formula & symmetry & case & theory & remark & result \\
\hline
Zr8Pt2AgAu & I4/mmm & -1.6% biaxial strain in the (100) plane & GGA-PBEsol & - & density of states within about 0.4 eV of the Fermi level 0.656 states/eV per atom; energy relative to the unstrained cell 5.710 meV/atom; mean in-plane stress, positive in tension -2.918 GPa \\
ScPd5P & P4/mmm, no. 123 & - & r²SCAN+D3(BJ) & - & volume 15.1 Å³ per atom \\
Zn3GaAlSe6 & R3m, no. 160 & - & r²SCAN & - & volume 22.8 Å³ per atom \\
TaNb2W2Mo & Cmmm, no. 65 & - & SG4 & - & bulk modulus 250 GPa \\
Rb2VMnF6 & Fm-3m, no. 225 & - & SevenNet-0 (machine-learned potential) & without LO-TO splitting & top optical phonon 408 cm⁻¹ \\
Sc4AsS4 & I4/m, no. 87 & - & optB86b-vdW & - & theoretical band gap 0.00 eV \\
La2Ag2O5 & C2/m, no. 12 & biaxial ε∥ = -3%, (100) plane & SevenNet-l3i5 (machine-learned potential) & - & volume 15.2 Å³ per atom \\
YScAg2Ge2 & P3m1 & - & SCAN & - & theoretical band gap 0.00 eV \\
Rh2PtInB & P4/mmm, no. 123 & - & MACE-MPA-0 (machine-learned potential) & - & volume 14.4 Å³ per atom \\
LaCoP & I41md, no. 109 & - & HSE06 & doubtful: a missing or small moment may come from starting with too little spin, or none & bulk modulus 119 GPa \\
As2Se3 & C2/m, no. 12 & +3% [100] uniaxial strain, lateral dimensions fixed & r²SCAN+D3(BJ) & - & lowest optical phonon at the zone centre (negative if imaginary) 43.37 cm⁻¹ \\
TiVBr6 & P-31m, no. 162 & - & r²SCAN+D3(BJ) & - & volume 28.3 Å³ per atom \\